Calculated properties

Within strained cells' stresses (r2SCAN+rVV10), monoclinic K2ThS3 (C2/m, no. 12) is found to have a longitudinal elastic constant supplied to AMSET of 67 GPa.
monoclinic CuGaSeS (Cc, no. 9) was studied in HSE06, where its average volume per atom equals 20.5 Å³ per atom.
Within HSEsol, orthorhombic K2CuSb (Cmcm, no. 63) is found to have an average volume per atom of 31.8 Å³ per atom.
Within r2SCAN, CsNdNb2O7 (Pmc21) is found to have a volumetric mass density of 5.66 g cm⁻³ and an E_compound − E_competing phases of 13 meV atom⁻¹.
monoclinic double perovskite Sr2YNbO6 was studied in r2SCAN+rVV10, where its volumetric mass density equals 5.39 g cm⁻³, its E_compound − E_competing phases equals -38 meV atom⁻¹ and its crystal binding energy relative to isolated atoms equals 6.66 eV atom⁻¹.
orthorhombic Co2AlO4 (Imma, no. 74) was studied in r2SCAN with the gap of HSE06, with independent particles, where its film extinction coefficient at 365 nm equals 0.35 and its n (film, λ = 365 nm) equals 2.79.
B2 ScRh was studied in r2SCAN, where its room-temperature resistivity equals 3.6 micro-ohm cm.
tetragonal CuBe2GaS4 (I-42m, no. 121) (temperature: 300) was studied in HSE06, where its lattice thermal conductivity (LTC) along the highest-LTC direction, HSE06-BTE, 300 K equals 20.69 W m⁻¹ K⁻¹, its directionally averaged lattice thermal conductivity κL of the isotopically pure crystal at 300 K from the HSE06 phonon BTE equals 19.94 W m⁻¹ K⁻¹, its relative weight of the four-phonon channel in the scattering of phonons that carry heat, from HSE06-based Boltzmann transport at 300 K equals 10.8 %, its MFP below which phonons contribute 50% of κ_lat at 300 K (HSE06, BTE) equals 182.8 nm, its a-axis lattice thermal conductivity at 300 K (BTE, HSE06) equals 20.69 W m⁻¹ K⁻¹ and its HSE06 phonon thermal conductivity in the b direction at 300 K from Boltzmann transport theory equals 20.69 W m⁻¹ K⁻¹.
LiSrSb (Pnma) was studied in a fit to the RPA's screening (on r2SCAN's bands), where its range-separation parameter μ equals 1.13 Å⁻¹.
Within DD-r2SCANH with spin-orbit coupling, monoclinic ordered Mg0.25Zn0.75O (Cm, no. 8) is found to have a difference between the lowest direct and fundamental band gaps (E_dir − Eg) in DD-r2SCANH of 0.00 eV.
defect chalcopyrite HgGa2Te4 (I-4, no. 82) was studied in r2SCANh, where its E_f equals -0.41 eV atom⁻¹.
orthorhombic ErFe6Ga6 (Immm, no. 71) was studied in r2SCAN, where its B0 equals 129 GPa.
Within r2SCAN+rVV10, cubic Sc3SbTe3 (Pm-3m, no. 221) is found to have a volumetric mass density of 5.41 g cm⁻³, an E_compound − E_competing phases of 107 meV atom⁻¹, a crystal binding energy relative to isolated atoms of 4.52 eV atom⁻¹ and a D(EF) of 0.21 per eV per atom.
Fe8Co2Ga (R3m) was studied in r2SCAN, where its B0 equals 179 GPa.
PbSb2O6-type MnSb2O6 was studied in r2SCAN+U, where its B0 equals 130 GPa.
rhombohedral MgAl2Te2S2 (R-3m, no. 166) was studied in DD-RSH-CAM with spin-orbit coupling, where its computed bandgap equals 3.25 eV.
orthorhombic NbNiSi (Pnma, no. 62) (spin-orbit: if heavy) was studied in isotropic Eliashberg theory in r2SCAN, where its r2SCAN-based isotropic Migdal–Eliashberg critical temperature corrected for spin-orbit interaction where applicable equals 1.2 K.
Within r2SCANh, X2-Sc2SiO5 is found to have a magnetization M of 0.00 μ_B/atom.
Cu2CdSiSe4 (I-42m) was studied in r2SCANh, where its E_f equals -0.53 eV atom⁻¹.
Within r2SCAN, monoclinic Rb2NdAs5O15 (Cc, no. 9) (remark: 4f moments left out) is found to have a magnetization M of 0.00 μ_B/atom.
monoclinic ScTi5N4 (C2/m, no. 12) was studied in r2SCAN+DMFT at 600 K with no U on the anions, where its DMFT optical spectral weight below 0.5 eV relative to band theory equals 97 %, its DMFT-calculated visible light transmission (VLT) through a 10 nm metal layer equals 30 %, its share of incident solar energy absorbed by a flat surface in DMFT equals 45.8 %, its optical absorption coefficient α at λ = 5000 nm (DMFT) equals 26.4 per μm, its R(5000 nm) from DMFT equals 84 % and its band gap in the paramagnetic state (DMFT optics) equals 0.0 eV.
The (311) surface of ScNi2 (Fd-3m) (no spin) was studied in r2SCAN, where its work function equals 3.91 eV.
Measurements on Al3BC3 (phase not stated) find a shear modulus of 64 GPa (ceramic) and a Young's modulus of 163 GPa (ceramic). hexagonal Al3BC3 (P6_3/mmc, no. 194) was studied in r2SCAN, where its shear modulus G equals 62 GPa and its elastic modulus (E) equals 166 GPa.
Within r2SCAN+rVV10, trigonal In2Se (P-3m1, no. 164) is found to have an average volume per atom of 26.7 Å³ per atom.
Within r2SCAN, a (11-20) slab of trigonal Sc3PtCu2 (P-3m1, no. 164) is found to have a work function of 3.59 eV.
Within linear response in r2SCAN, Sc2RhAl (P4/mmm) is found to have a r2SCAN electron-phonon coupling constant λ including any spin-orbit correction of 0.59.
Within r2SCAN, monoclinic PbSc2Te4 (P2/m, no. 10) is found to have an E_f of -1.14 eV atom⁻¹.
BaCu2SnSe4 (Ama2) was studied in r2SCAN's bands fitted to HSE06's (with spin-orbit coupling), where its electronic band gap used (HSE06 hybrid functional, spin-orbit effects included) equals 1.50 eV.
Within r2SCAN, a (0 0 1) slab of monoclinic Na2NdP5O15 (Cc, no. 9) is found to have a surface energy σ of 0.63 J/m^2.
Ti8C4N (R-3m) was studied in r2SCAN, where its volumetric mass density equals 4.68 g cm⁻³, its E_compound − E_competing phases equals 15 meV atom⁻¹, its crystal binding energy relative to isolated atoms equals 6.61 eV atom⁻¹ and its D(EF) equals 0.39 per eV per atom.
tetragonal ordered Mg0.5Cd0.5S (P-4m2, no. 115) was studied in strained cells' stresses (r2SCAN), where its longitudinal elastic constant supplied to AMSET equals 85 GPa.
rhombohedral FeIn(BO3)2 (R-3, no. 148) was studied in PBEsol+DMFT at 600 K with no U on the anions, where its photon energy at which an insulator's DMFT absorption coefficient reaches 5 μm⁻¹ equals 4.0 eV, its optical absorption coefficient α at λ = 633 nm (DMFT) equals 0.0 per μm, its R(633 nm) from DMFT equals 10 %, its paramagnetic-phase gap from DMFT optics equals 3.2 eV and its solar-weighted absorptance of a 200 nm layer from dynamical mean-field theory equals 0.6 %.